Simulation summary

| compound | case | method | remark | result |
|---|---|---|---|---|
| amorphous phase of In-Ga-Zn-O with 3:2:1 cation stoichiometry | Ga atom (bonded to 6 O at 1.88 to 2.25 Å), defect-free, quenched sample 5 | r2SCAN with semicore states | such values missed their lab check; a learned potential made the glass | gallium-71 quadrupolar coupling C_Q -15.6 MHz |
| melt-quenched amorphous InGaZnO₄ (quench rate 270 K/ps) | Ga atom (bonded to 4 O; to 5 O without the defect; 3.56 Å from the defect) at interstitial H (charge +1; as a hydroxyl; nearest metals Ga at 2.4 Å, Zn at 2.5 Å, Ga at 3.2 Å, Ga at 3.3 Å and In at 3.4 Å) | HSE06 on r2SCAN geometries | such values missed their lab check; a learned potential made the glass | gallium-71 quadrupolar coupling C_Q 21.9 MHz |
| amorphous In-Ga mixed oxide with a molar In-to-Ga ratio of 2:1 | Ga atom (bonded to 6 O; to 5 O without the defect; 2.60 Å from the defect) at an O vacancy (charge +2; the missing O was bonded to 2 In and 2 Ga; nearest metals In at 1.8 Å, Ga at 2.1 Å, In at 2.2 Å, Ga at 2.6 Å and Ga at 3.4 Å) | HSE06 on r2SCAN geometries | such values missed their lab check; a learned potential made the glass; includes a lasting rearrangement of the glass | gallium-71 quadrupolar coupling C_Q -18.8 MHz |
| amorphous Ga-Zn mixed oxide with a molar Ga-to-Zn ratio of 5:1 | Ga atom (neighbours O at 1.94, 1.95, 2.06 and 2.12 Å; H at 1.53 Å; nearest metal Ga at 3.06 Å; 1.53 Å from the defect) at an O vacancy holding two H (charge 0; as two H on metals; the missing O was bonded to 3 Ga; nearest metals Ga at 1.9 Å, Ga at 2.1 Å, Ga at 2.6 Å, Ga at 3.0 Å and Ga at 3.4 Å) | HSE06 on r2SCAN geometries | such values missed their lab check; a learned potential made the glass | gallium-71 quadrupolar coupling C_Q -27.0 MHz; EFG asymmetry parameter η 0.81 |
| amorphous Ga-Zn mixed oxide with a molar Ga-to-Zn ratio of 1:1 | Ga atom (bonded to 4 O; 3.44 Å from the defect) at interstitial H (charge -1; as H on metal; nearest metals Ga at 1.5 Å, Zn at 2.1 Å, Ga at 2.7 Å, Zn at 2.9 Å and Ga at 3.1 Å) | r2SCAN | such values missed their lab check; a learned potential made the glass; usually not the lowest form at this charge | gallium-71 quadrupolar coupling C_Q 13.4 MHz; EFG asymmetry parameter η 0.19 |
| amorphous Ga2O3 | Ga atom (bonded to 6 O; 3.85 Å from the defect) at interstitial H (charge -1; as H on metal; nearest metals Ga at 1.7 Å, Ga at 1.9 Å, Ga at 2.8 Å, Ga at 3.2 Å and Ga at 3.3 Å) | HSE06 on r2SCAN geometries | such values missed their lab check; a learned potential made the glass; usually not the lowest form at this charge | gallium-71 quadrupolar coupling C_Q 20.0 MHz |
| amorphous Ga-Zn oxide (Ga:Zn = 2:1) | Ga atom (bonded to 5 O; 3.51 Å from the defect) at interstitial H (charge -1; as a hydroxyl; nearest metals Ga at 2.4 Å, Ga at 2.6 Å, Ga at 2.8 Å, Ga at 2.9 Å and Ga at 3.1 Å) | r2SCAN | such values missed their lab check; a learned potential made the glass; metals trap two of the electrons | gallium-71 quadrupolar coupling C_Q 19.9 MHz; EFG asymmetry parameter η 0.55 |
| amorphous In-Ga mixed oxide with a molar In-to-Ga ratio of 1:5 | Ga atom (bonded to 4 O and 1 H; to 4 O without the defect; 1.76 Å from the defect) at interstitial H (charge -1; as H on metal; nearest metals Ga at 1.7 Å, Ga at 1.8 Å, Ga at 2.7 Å, Ga at 3.2 Å and Ga at 3.2 Å) | LAK on r2SCAN geometries | such values missed their lab check; a learned potential made the glass; usually not the lowest form at this charge | gallium-71 quadrupolar coupling C_Q 19.1 MHz |
| amorphous In-Ga oxide (In:Ga = 1:2) | Ga atom (bonded to 5 O; 2.08 Å from the defect) at an O vacancy (charge 0; the missing O was bonded to 2 In and 2 Ga; nearest metals In at 1.8 Å, Ga at 2.1 Å, Ga at 2.1 Å, In at 2.6 Å and Ga at 3.3 Å) | HSE06 on r2SCAN geometries | such values missed their lab check; a learned potential made the glass | gallium-71 quadrupolar coupling C_Q 31.0 MHz |
| amorphous Ga-Zn mixed oxide with a molar Ga-to-Zn ratio of 1:5 | Ga atom (bonded to 4 O; 3.94 Å from the defect) at an O vacancy holding two H (charge +2; as one H on metal and a hydroxyl; the missing O was bonded to 2 Ga and 1 Zn; nearest metals Ga at 1.7 Å, Zn at 2.0 Å, Ga at 2.9 Å, Zn at 3.0 Å and Ga at 3.3 Å) | r2SCAN | such values missed their lab check; a learned potential made the glass | gallium-71 quadrupolar coupling C_Q -11.9 MHz; EFG asymmetry parameter η 0.52 |
| amorphous In-Ga oxide (In:Ga = 1:1) | Ga atom (bonded to 4 O; 2.56 Å from the defect) at interstitial H (charge -1; as a hydroxyl; nearest metals Ga at 2.3 Å, Ga at 2.6 Å, In at 2.6 Å, Ga at 2.6 Å and In at 2.7 Å) | LAK on r2SCAN geometries | such values missed their lab check; a learned potential made the glass; metals trap two of the electrons, and in HSE06 such forms are almost never as stable as charge +1; includes a lasting rearrangement of the glass | gallium-71 quadrupolar coupling C_Q 19.9 MHz |
| amorphous phase of In-Ga-Zn-O with 1:3:6 cation stoichiometry | Ga atom (bonded to 4 O at 1.82 to 1.86 Å) (the lower in coupling of 2 such), defect-free, quenched sample 7 | r2SCAN with semicore states | such values missed their lab check; a learned potential made the glass | gallium-71 quadrupolar coupling C_Q 11.9 MHz |
| amorphous In-Ga-Zn oxide (In:Ga:Zn = 1:3:2) | Ga atom (bonded to 4 O at 1.80 to 1.89 Å), defect-free, quenched sample 8 | LAK on r2SCAN geometries | such values missed their lab check; a learned potential made the glass | gallium-71 quadrupolar coupling C_Q -16.3 MHz |
| amorphous phase of In-Ga-Zn-O with 1:4:1 cation stoichiometry | Ga atom (bonded to 4 O; 2.86 Å from the defect) at interstitial H (charge -1; as H on metal; nearest metals Ga at 1.7 Å, Ga at 1.8 Å, Ga at 2.7 Å, Ga at 2.9 Å and Zn at 3.2 Å) | r2SCAN | such values missed their lab check; a learned potential made the glass; usually not the lowest form at this charge; the sign means little, as η is near 1 | gallium-71 quadrupolar coupling C_Q 12.8 MHz; EFG asymmetry parameter η 1 |
| amorphous phase of In-Ga-Zn-O with 2:1:2 cation stoichiometry | Ga atom (bonded to 4 O; 3.42 Å from the defect) at an O vacancy holding one H (charge +1; as H on metal; the missing O was bonded to 3 In and 1 Zn; nearest metals In at 1.8 Å, Zn at 2.0 Å, In at 2.2 Å, Ga at 3.5 Å and Zn at 3.7 Å) | LAK on r2SCAN geometries | such values missed their lab check; a learned potential made the glass; includes a lasting rearrangement of the glass | gallium-71 quadrupolar coupling C_Q -9.0 MHz |
| amorphous Ga-Zn mixed oxide with a molar Ga-to-Zn ratio of 1:2 | Ga atom (with a share of the trapped electrons; neighbours O at 1.90, 1.93, 2.16 and 2.19 Å; nearest metal Zn at 2.78 Å; 1.78 Å from the defect) at an O vacancy with one H 2.4 Å away (charge -1; as H on metal; the missing O was bonded to 1 Ga and 3 Zn; the metals nearest to the vacant site are Zn at 1.6 Å, Ga at 1.8 Å, Zn at 2.0 Å, Zn at 2.5 Å and Zn at 3.5 Å) | LAK on r2SCAN geometries | such values missed their lab check; a learned potential made the glass; metals trap two of the electrons, and in HSE06 such forms are almost never as stable as charge +1 | gallium-71 quadrupolar coupling C_Q 17.5 MHz; EFG asymmetry parameter η 0.76 |